DFT results

Task: estimate the r2SCAN result for a tetragonal strontium gallium tantalate(110) slab (space group I4/m) (O-terminated, with GaTaO2 beneath, from the bulk band edges).
Answer: electron affinity 1.9 eV

Task: estimate the HSE06 result for a monoclinic rubidium fluorosulfite(001) slab (space group P21/m) (terminated by 2 O, with Rb beneath, from the bulk band edges).
Answer: electron affinity 1.4 eV

Q: What does r2SCAN give for the (0001) surface of SrNb2O3(PO4)2 (space group R-3m) (ending in half a plane of Sr over O, from the bulk band edges)?
A: The electron affinity is 3.3 eV.

Task: estimate the HSE06 result for an orthorhombic BaLaCuS3(100) slab (space group Pnma) (terminated by a half-occupied layer of Cu, with S, Ba, S, S, La, La, S, S, Ba, S and 2 Cu beneath, from the bulk band edges).
Answer: electron affinity 2.9 eV

Q: What does r2SCAN give for the (110) surface of LiAlSi (space group F-43m) (ending in LiAlSi over LiAlSi, from the bulk band edges)?
A: The electron affinity is 3.5 eV.

Q: What does HSE06 give for the (100) surface of K2Zn2Si8O19 (space group C2) (ending in O over ZnSiO, from the bulk band edges)?
A: The electron affinity is 1.4 eV.

Q: What does r2SCAN give for a monoclinic Zn2Sn2AsP3(20-1) slab (space group C2) (terminated by a half-occupied layer of As, with Sn beneath, from the bulk band edges)?
A: The electron affinity is 3.9 eV.

Task: estimate the r²SCAN+rVV10 result for an orthorhombic InAsS3(101) slab (space group Pnma) (As-terminated, with S and S beneath, from the bulk band edges).
Answer: electron affinity 4.4 eV

Q: What does r2SCAN give for a double perovskite Ca2InNbO6(001) slab (terminated by 2 O, with InNb beneath, from the bulk band edges)?
A: The electron affinity is 2.6 eV.

Q: What does HSE06 give for the (10-10) surface of Li2TaNbO6 (space group R3) (ending in 2 O over Li2TaNbO2, from the bulk band edges)?
A: The electron affinity is 3.1 eV.

Task: estimate the HSE06 result for a monoclinic CsHg5Cl11(110) slab (space group C2/m) (Cl-terminated, with Hg (out of HgCl) and Cl beneath, from the bulk band edges).
Answer: electron affinity 4.2 eV

Q: What does HSE06 give for a rhombohedral cerium scandium borate(10-11) slab (space group R32) (O-terminated, with O and B beneath, from the bulk band edges)?
A: The electron affinity is 1.6 eV.

Task: estimate the r²SCAN+rVV10 result for a rhombohedral cesium tribromogermanate(11-20) slab (Br-terminated, with CsGeBr beneath, from the bulk band edges).
Answer: electron affinity 3.8 eV

Q: What does r2SCAN give for an orthorhombic ordered Cd0.5Zn0.5O(110) slab (space group Pna21) (Cd-terminated, with O beneath, from the bulk band edges)?
A: The electron affinity is 5.3 eV.

Q: What does HSE06 give for an orthorhombic Sr2HfS4(111) slab (space group Pbam) (terminated by 2 S, with Sr beneath, from the bulk band edges)?
A: The electron affinity is 2.4 eV.

Q: What does HSE06 give for the (02-21) surface of Ba3SrIrO6 (space group R-3c) (ending in O over BaSrO (out of BaSrO2) and O, from the bulk band edges)?
A: The electron affinity is 1.8 eV.